At the HSE06 level, Tl$_{3}$VSe$_{4}$ (space group I$\bar{4}$3m) shows a formation enthalpy of -0.6 eV atom⁻¹.
According to r2SCAN, ordered Hg$_{0.2}$Zn$_{0.8}$Se$_{0.6}$Te$_{0.4}$ (space group R3m) has a formation enthalpy of -0.6 eV atom⁻¹.
According to r2SCAN, Lu3InC2F4 (space group Cm) has a formation enthalpy of -2.3 eV atom⁻¹.
Experiment gives Sn2Sb2Se5 (phase not stated) a formation enthalpy of -338.6 kJ/mol, or -0.3899 eV/atom (298 K, EMF). At the PBEsol level, Sn$_{2}$Sb$_{2}$Se$_{5}$ (space group Cm) shows a formation enthalpy of -0.3 eV atom⁻¹.